Computed values

According to PBEsol, a (10-10)-oriented surface of ReB2-type ruthenium diboride (10.0 Å film) has a WF of 5.05 eV. At the LDA level, the (10-10) surface of MgPdF6 in R-3 (7.2 Å film) shows a WF of 8.68 eV.